DFT results

We ran r2SCAN+rVV10 on a shorted capacitor of tetragonal (P4mm) PbTiO3 (001) between Pt(001) electrodes (17 cation planes thick, ending in PbO, fcc Pt strained to fit the film, abrupt single-domain model, with La in place of all the outermost cations at its top interface, at the top electrode) (remark: this method missed its lab check; carriers spilled into the film in r2SCAN+rVV10, so barriers and fields reflect a pinned band edge, not the interface; a band edge is near the Fermi level in r2SCAN+rVV10, so carriers may spill into the film; includes any change in the interface's bonding) and found that its change in the electron barrier on polarization switching (pointing away from the electrode minus toward it) is 2.22 eV, its change in the electron barrier on polarization switching (pointing away from the electrode minus toward it, scaled to a thick film) is 2.98 eV and its effective screening length is 0.144 Å. When molybdenum incorporated on the germanium sublattice in alpha-quartz GeO2 is calculated with HSE06, the zero phonon line (electron capture at charge +2) is 3.15 eV, the relaxation energy (electron capture at charge +2) is 1.18 eV, the mean phonon energy (electron capture at charge +2) is 101 meV, the lower bound on the Huang Rhys factor (electron capture at charge +2) is 11.7, the classical barrier to nonradiative capture (electron capture at charge +2) is 0.83 eV and the emission peak if radiative (electron capture at charge +2) is 1.97 eV. When the ReO2F + O channel of gas-phase ReO3F dissociation is calculated with r2SCAN-D4//ωB97X-D3(BJ) (remark: not checked against measurements), the bond dissociation energy at 0 K is 6.40 eV. When the gas-phase dissociative ionization e⁻ + YH(OMe)2 → Y(OMe)2⁺ + H + 2 e⁻ is calculated with ωB97M-V//ωB97X-D3(BJ) (remark: not checked against measurements), the thermochemical threshold energy at 0 K is 8.44 eV. We ran PBE0-D3(BJ)//ωB97X-D3(BJ) on an intermediate in the gas-phase ligand-exchange reaction Nb(CH3)3Cl2 + AlH3 → NbH(CH3)3Cl + AlH2Cl (total spin 0, having both the existing and the new bonds) (remark: not checked against measurements) and found that its enthalpy at 298 K relative to the separated reactants is -108.6 kJ/mol. When an N atom (bonded to 2 C and Hf) of intact adsorbed HfCp(NMe2)3 on Si(100)-p(2×2) (clean, buckled dimers) (surface coverage 0.85 nm⁻²) is calculated with PBEsol ΔSCF on r2SCAN+rVV10 geometries (remark: its lab check passed, but had no case like this; partly dissociated, with a bond stretched by over 18%), the core-level N 1s binding energy (from the vacuum level of the adsorbate-free surface, calibrated to one measured line) is 403.45 eV. When Mg on Ti's site in TiSi2 in Fddd (with a the shortest axis and c the longest) is calculated with LAK + defect scattering theory (remark: not checked against measurements), the residual resistivity in the dilute limit (averaged over directions) is 28.9 μΩ cm per at.%. We ran harmonic transition-state theory on RPBE//rev-vdW-DF2 on the reaction SiIN(C(CH3)(NCH(CH3)2))(CH(CH3)2)* → iPr-amd* + SiI* on Ni-terminated δ-Ni2Si(100) (axes b < a < c) (iPr-amd: N,N'-diisopropylacetamidinate) (remark: a bond is so stretched that an adsorbate may be little more than its pieces; the surface itself rearranges; the barrier may be too low, as DFT didn't follow the whole path) and found that its log10 of the backward rate constant in s⁻¹ (300 °C, per site at unit coverages) is 6.6. When the electron-induced dipolar dissociation of gaseous SnClBr3 into Br⁻ and SnClBr2⁺ is calculated with r2SCAN-D4//ωB97X-D3(BJ) (remark: not checked against measurements), the thermochemical threshold energy at 0 K is 8.06 eV. We ran HSE06 ΔSCF on r2SCAN+rVV10 geometries on a C atom (in C6H20Hf2N3O3; bonded to 3 H and N; one of 6 alike) of the adsorbed product of the step Hf-O-H* + Hf(NMe2)4 → Hf-O-Hf(NMe2)3* + HNMe2 (earlier: HfCl4 binds at O-H and loses Cl as HCl, then H2O replaces the grafted group's Cl with OH, releasing HCl (three times)) on α-cristobalite SiO2 (101) with silanol number α_OH = 4.9 nm⁻² (single silanols) (surface coverage 0.61 nm⁻²) (remark: not checked against measurements; the product may have lower forms) and found that its core-level C 1s binding-energy shift (relative to C bonded to 3 H and N in gaseous Hf(NMe2)4) is -0.25 eV. We ran HSE06 + transition-state theory with a kT/h prefactor on Si dangling-bond defect of the Si_2O≡Si type near the interface of Al2O3 on Si(001) (0.6 Å into the Si from interface 2, the lower (001) face of Si against Al2O3, total charge +1, reaction: Si-H + H in a bond of the channel → bare Si + H2) (remark: one path at one site in one model; this method missed its lab check) and found that its log10 of the zero-point-corrected forward rate per second (at 125 °C) is 1.3, its log10 of the zero-point-corrected forward rate per second (at 400 °C) is 6.3, its log10 of the zero-point-corrected reverse rate per second (at 125 °C) is 2.2 and its log10 of the zero-point-corrected reverse rate per second (at 400 °C) is 6.8. We ran LAK with a full core hole on r2SCAN geometries on an O atom (neighbours Ga at 1.85 Å (which has 4 O), Ga at 1.94 Å (4 O), Ga at 1.99 Å (5 O)) in Ga2O3 with an amorphous structure (pristine structure from quench run 3, 1 eV line broadening, absolute energy scale set by the measured peak of ZnO) (remark: such values missed their lab check; a learned potential made the glass) and found that its onset of the O K-edge absorption (where the cross-section reaches 0.25 Mb) is 532.92 eV, its centroid of the O K-edge absorption (over 528 to 548 eV) is 538.65 eV, its peak energy of the O K-edge absorption (1st of 2 peaks) is 534.9 eV and its peak energy of the O K-edge absorption (2nd of 2 peaks) is 537.4 eV. When a complex of boron incorporated on the carbon sublattice and fluorine incorporated on the carbon sublattice in 4H-SiC (4H polytype, charge +1, spin 1/2, on the quasi-cubic site of C and the quasi-cubic site of C, about C1 symmetry, nucleus: Si with 3 C at 1.84 to 1.86 Å, with the most spin) is calculated with PBEsol on HSE06 geometries (remark: this charge is never the stable one), the net spin on the atom (in its Voronoi cell) is 0.275 electrons. We ran r2SCAN on a Zn atom (neighbours O at 1.90, 1.92, 1.96 and 2.40 Å; nearest metal Ga at 2.96 Å; 4.17 Å from the defect) at an O vacancy holding one H (charge 0; as H on metal; the missing O was bonded to 2 Ga and 1 Zn; nearest metals Ga at 1.8 Å, Zn at 2.0 Å, Ga at 2.4 Å, Zn at 2.5 Å and Zn at 3.1 Å) in a-InGaZnO (In:Ga:Zn = 1:3:6) (remark: a learned potential made the glass; it may ionize in a larger cell; this form is never the stable one in HSE06) and found that its net s spin on the atom (in its PAW sphere) is 0.004 electrons, its net p spin on the atom (in its PAW sphere) is 0.003 electrons and its net d spin on the atom (in its PAW sphere) is 0.002 electrons. We ran PBEsol on HSE06 geometries on a vacancy of C next to interstitial H in C in Fd-3m (charge -1, spin 1, about C3v symmetry, nucleus: C with 1 H at 1.07 Å and 3 C at 1.51 Å, 2.73 Å from the atom with the most spin) and found that its isotropic ¹³C hyperfine coupling a is -5.89 MHz, its axial ¹³C hyperfine coupling b (A∥ = a + 2b) is 0.23 MHz and its net spin on the atom (in its Voronoi cell) is -0.001 electrons. We ran PBEsol on r2SCAN+rVV10 geometries on a shorted capacitor of tetragonal (P4mm) BaTiO3 (001) between V(001) electrodes (17 cation planes thick, ending in TiO2, bcc V strained to fit the film, abrupt single-domain model) (remark: the same calculation in HSE06 missed its lab check; the electrode is strained by up to 5.9%; carriers spilled into the film in r2SCAN+rVV10, so barriers and fields reflect a pinned band edge, not the interface) and found that its electron barrier (interface that the polarization points away from) is -0.01 eV, its electron barrier (interface that the polarization points toward) is -0.22 eV, its hole barrier (interface that the polarization points away from) is 1.82 eV and its hole barrier (interface that the polarization points toward) is 2.03 eV. When cyclo[CH2CH2CH2CHCH]* on Al/Ir-terminated IrAl(110) is calculated with rev-vdW-DF2 (remark: this method missed its lab check on binding energies), the harmonic free energy of adsorption at 10 Pa (200 °C) is -0.04 eV, the harmonic free energy of adsorption at 10 Pa (300 °C) is 0.24 eV and the harmonic free energy of adsorption at 10 Pa (400 °C) is 0.51 eV. When Zn on Ga's site next to Zn on Ga's site in InGaZnO4 in P2/m (Ga and Zn ordered in rows, charge -1, spin 1/2, about Cs symmetry, nucleus: O with 1 Zn at 1.98 Å and 3 In at 2.17 Å, 2.87 Å from the atom with the most spin) is calculated with DD-PBE0 on HSE06 geometries, the isotropic ¹⁷O hyperfine coupling a is -5.43 MHz, the axial ¹⁷O hyperfine coupling b (A∥ = a + 2b) is -5.88 MHz, the quadrupole coupling eQVzz/h of ¹⁷O is -0.25 MHz and the net spin on the atom (in its Voronoi cell) is 0.031 electrons. We ran TASK on a Se vacancy near the interface of amorphous HfO2 on monolayer WSe2 (1.6 Å into monolayer WSe2 from interface 2, site bonded to 3 W) (remark: one site in one model; one charge is only metastable; the same calculation in HSE06 missed its lab check) and found that its transition level above valence band of monolayer WSe2 (-1/-2) is 1.77 eV. We ran PBEsol on rescaled r2SCAN geometries on interstitial Cl in Ta in Im-3m (under 1 bar of Cl2, if no compound forms) (remark: not checked against measurements) and found that its log10 of the solubility in Cl atoms per host atom (100 °C) is -26.6, its log10 of the solubility in Cl atoms per host atom (400 °C) is -16.7 and its log10 of the solubility in Cl atoms per host atom (800 °C) is -12.1. We ran B2GP-PLYP-D3(BJ)//ωB97X-D3(BJ) on the gas-phase dissociative ionization e⁻ + TeO(OH)2 → Te(OH)2⁺ + O + 2 e⁻ (remark: not checked against measurements) and found that its thermochemical threshold energy at 0 K is 12.42 eV. We ran r2SCAN+rVV10 on one Ga atom on free-standing graphene with a trivacancy (remark: this method missed its lab check) and found that its binding energy (at its deepest site, against the free atom, positive if bound) is 5.19 eV, its energy relative to bulk Ga (at its deepest site) is -2.16 eV and its energy relative to an adatom on the pristine sheet (at its deepest site) is -4.20 eV. When PH3 adsorbed on bare Al(111) (coverage 0.91 per nm², intact) is calculated with RPBE, the shortest bond from adsorbate P to surface Al is 2.65 Å. When O-site vacancy in amorphous quaternary In–Ga–Zn–O, In:Ga:Zn = 2:1:2 (sample #1, 161 atoms) is calculated with HSE06 + transition-state theory with r2SCAN prefactors (remark: a learned potential made the glass; not checked against measurements; corrected for the glass's own relaxation), the activation energy of the defect's diffusivity (charge +2, 100 to 400 °C) is 1.20 eV and the log10 of the diffusivity's Arrhenius prefactor in cm²/s (charge +2, 100 to 400 °C) is -2.4.